Compound & System & Theory & Remark & Formation energy [eV] \\
\hline
olivine-type MgAl$_2$S$_4$ & neutral Mg monovacancy (VMg), 28-atom cell, chemical potentials of the pure elements & PBEsol+D3(BJ) & doubtful: it includes the strain energy of another functional's geometry & 6.13 \\